First-principles data

francium sodium hydride (FrNaH₂) in P4/nmm, neutral native H interstitial (Hᵢ), 32-atom host supercell | PBEsol+SOC | max. abs. orbital moment on a single atom: 0.001 Bohr magnetons
rubidium lithium chromium iodide (Rb₂LiCrI₆) in P3̄m1, (101̄0) facet, slab thickness = 6.8 Å | r2SCAN+SOC (remark: doubtful: differences from other cells or methods may come from unequal k-meshes, smearings or other settings) | max. abs. orbital moment on a single atom: 0.053 Bohr magnetons
lithium dysprosium selenide (LiDySe₂) in R3̄m, (112̄0) facet, slab thickness = 4.0 Å | PBEsol+SOC (remark: doubtful: differences from other cells or methods may come from unequal k-meshes, smearings or other settings) | max. abs. orbital moment on a single atom: 2.654 Bohr magnetons
antifluorite Mg₂Ge in Fm3̄m, Re dopant on a Mg site (ReMg), substitution level 1/16 | PBEsol+SOC | max. abs. orbital moment on a single atom: 0.168 Bohr magnetons